Calculated properties

* PbSnBr4 (C2/m): WC (remark: doubtful) hole effective mass (harmonic mean over directions) 2.041 m0
* Al4PAsSb2 (Cm): r2SCAN hole effective mass (harmonic mean over directions) 0.237 m0
* SnGeS4 (P2/m): LDA (remark: doubtful) hole effective mass (harmonic mean over directions) 0.753 m0
* α-tin(II) selenide (Pnma): optB88-vdW hole effective mass (harmonic mean over directions) 0.331 m0; vs experiment: hole mass = 0.15 m_e (orthorhombic, distorted NaCl)
* SnGeSeTe (Pm): PBE (remark: doubtful: the gap is so narrow that the bands may be inverted) hole effective mass (harmonic mean over directions) 0.218 m0
* CdZnMg8O10 (R-3m): PBE hole effective mass (harmonic mean over directions) 1.511 m0
* CdSO4 (cadmium(II) sulfate) (Cmcm): r2SCAN (remark: doubtful) hole effective mass (harmonic mean over directions) 3.358 m0
* InGaB2N4 (Pm): r2SCAN hole effective mass (harmonic mean over directions) 0.708 m0
* SnTiSrBaO6 (Pmmm): PBEsol hole effective mass (harmonic mean over directions) 1.103 m0
* TiZrCa2O6 (I4/m): r2SCAN+D3(BJ) (remark: doubtful) hole effective mass (harmonic mean over directions) 0.756 m0
* Ga2In2AlSb5 (P1): PBE+D3(BJ) (remark: doubtful: the gap is so narrow that the bands may be inverted) hole effective mass (harmonic mean over directions) 0.043 m0
* BiBa3Na3P2 (P-6): r2SCAN hole effective mass (harmonic mean over directions) 0.303 m0, Voigt–Reuss–Hill shear modulus 20.01 GPa, Hill-averaged Young's modulus 49.55 GPa, largest normal-mode wavenumber at the simulation cell's Brillouin-zone center 184.8 1/cm, polycrystalline Poisson's ratio ν (Hill average) 0.238, longitudinal sound velocity vl (polycrystalline) 3.631 km/s